- TiGeSb (space group P4/nmm), (001) surface, ending in Sb over Ti: DFT (r2SCAN) specific surface energy 0.89 J/m2
- La₅Al₄Br₄(001) surface (space group No. 140), terminated by half a plane of Br over Br: r2SCAN+rVV10 specific surface energy 0.34 J/m2